1. zinc-blende gallium monoarsenide, Co-on-Ga substitution, charge -1, spin 3/2, about Td symmetry, nucleus: As with 4 Ga at 2.45 to 2.46 Å, 6.18 Å from the atom with the most spin, mean of 12 alike: DD-PBE0 on HSE06 geometries (remark: the isotropic part lacks core polarization) Fermi contact hyperfine constant of ⁷⁵As 8.18 MHz, ⁷⁵As anisotropic hyperfine constant b (A∥ = a + 2b) 1.30 MHz